First-principles data

According to r2SCAN, LaY$_{3}$Ge$_{2}$Mo$_{2}$O$_{16}$ in C2, #5 (under biaxial strain of -1.5% in the (010) plane) has an energy relative to the unstrained structure of 5.708 meV per atom and a mean in-plane stress (negative in compression) of -4.762 GPa. At the r2SCAN level, Pb$_{2}$CdSnTe$_{4}$ in R3m, #160 (external pressure of 1 GPa) shows an average volume per atom of 31.8 A^3/atom. At the r2SCAN+D3(BJ) level, C7H3F2N in P21/m shows a lowest zone-center optical phonon frequency (negative if imaginary) of 44.37 cm⁻¹. According to HSE06, V6Cr2Mo3In in Immm has a theoretical VBM–CBM gap of 0.00 eV. At the HSE06 level, FeCo$_{3}$Pd in P$\bar{1}$, #2 (P$\bar{1}$-ordered, unlike-pair fraction 62%) shows a magnetic moment per atom of 1.85 μB per atom. According to optB86b-vdW, Ba$_{2}$TaGeO$_{6}$ in P4/mmm, #123 has a N(E) within ~0.2 eV of E$_{F}$ of 0.076 states/eV per atom. At the PBEsol level, TaW6Co in P4/mmm shows a v$_{t}$ (polycrystal) of 2.520 km s⁻¹ and a Θ$_{D}$ (elastic) of 338.3 K. At the r2SCAN level, Ba2Ca2LiZn in Amm2 shows a N(E) within ~0.2 eV of E$_{F}$ of 0.933 states/eV per atom.